Within r2SCAN-D4//ωB97X-D3(BJ), the gas-phase ion-pair formation e⁻ + Ge(allyl)Me3 → GeMe3⁺ + allyl⁻ + e⁻ (remark: not checked against measurements) is found to have an E_th (thermochemical, 0 K) of 8.49 eV.

the gas-phase dissociative ionization e⁻ + BH → B + H⁺ + 2 e⁻ was studied in B2GP-PLYP-D3(BJ)//ωB97X-D3(BJ) (remark: not checked against measurements), where its E_th (thermochemical, 0 K) equals 16.98 eV.